## Sc6Al2CN [Fm-3m], -2.4% uniaxial strain along [111]
MS1 results
atomic volume: 18 Å³/atom

## half-Heusler CuMgBi
DFT (PBEsol) results
atomic volume: 21 Å³/atom

## Hf3TiN4 [Pmmm]
DFT (PBEsol) results
atomic volume: 11 Å³/atom

## Ir3Pt [R-3m]
DFT-LDA results
atomic volume: 14 Å³/atom

## NbNi2 [Cmcm]
hybrid DFT (HSE06) results
remark: doubtful
atomic volume: 13 Å³/atom

## Hf2Pt2ZnHg [C2/m], under biaxial strain of +1.6% in the (001) plane
DFT (r2SCAN) results
atomic volume: 18 Å³/atom

## Ca2LaN2 [R-3m]
r2SCAN+rVV10 results
atomic volume: 22 Å³/atom

## Sn3Sb2Se6 [P-31m]
r2SCAN+rVV10 results
atomic volume: 28 Å³/atom

## BaScF5 [P4/mmm]
PET-MAD-S 1.6 (machine-learned potential) results
atomic volume: 13 Å³/atom

## HfNb3N4 [Pmmm]
DFT (r2SCAN) results
atomic volume: 11 Å³/atom

## Fe5Ni [P4/mmm], uniaxially strained by -3% along [001]
DFT (r2SCAN) results
remark: not the ground state
atomic volume: 12 Å³/atom

## AuAlTe2 [I-42d]
optB86b-vdW results
atomic volume: 30 Å³/atom

## CsVOBrCl3 [P1]
DFT (PBEsol) results
atomic volume: 28 Å³/atom

## Zn3S2Te [Imm2]
MACE-MPA-0 (machine-learned potential) results
atomic volume: 23 Å³/atom

## CuNiSn4 [R-3m]
r2SCAN+rVV10 results
atomic volume: 21 Å³/atom

## Pb2Zn2Se3Te [R3m]
DFT (PBEsol) results
atomic volume: 31 Å³/atom